Ta4WTi2C7 [Cm] by r²SCAN → volume 11 Å³ per atom
Sr2PdO3 [Immm], +3.6% biaxial strain in the (001) plane, other dimensions held by GGA-PBE → average nearest-neighbor distance 2.210 Å, minimum distance from Sr to its nearest neighbors 2.486 Å, longest center-to-vertex distance in the Sr coordination polyhedron 2.801 Å
Nb2S2TeSe [R3m], -0.75% biaxial strain in the (0001) plane by LDA (remark: doubtful: it includes the strain energy of another functional's geometry) → strain-induced change in total energy 0.605 meV/atom
ordered GaP0.5Sb0.5 [P-4m2], on the lattice of Ga2AsSb by optB88-vdW → C44 40.42 GPa, Poisson's ratio from the Hill-averaged bulk and shear moduli 0.188, v_L (polycrystal) 4.376 km/s, v_t (polycrystal) 2.712 km/s, θ_D from the mean sound velocity 295.5 K
PbGe2Se3 [P-3m1] by GGA-PBE → VRH shear modulus G 37.03 GPa, E_VRH 89.73 GPa, C11 96.91 GPa, C12 20.40 GPa, C13 35.95 GPa, C33 88.53 GPa
ordered WS0.25Se1.75 [Pm] by PBE+D3(BJ) → computed bandgap energy 0.8 eV
WCo2Si [Fm-3m] by GGA-PBEsol → theoretical density 11.54 g/cm³, average nearest-neighbor distance 2.489 Å, a 5.747 Å, W-site bond length averaged over the 8 nearest neighbours 2.489 Å
LiAg3 [Cmmm] by LDA → theoretical density 8.860 g/cm³, average nearest-neighbor distance 2.790 Å, a 5.593 Å, lattice constant b 7.817 Å, c-axis length 2.834 Å, Li-site bond length averaged over the 12 nearest neighbours 2.798 Å